First-principles data

crystal, space group, functional, ΔEf [eV atom⁻¹]
Ba2 Hg1 In2 O6, "R-3m, no. 166", PBEsol, -1.45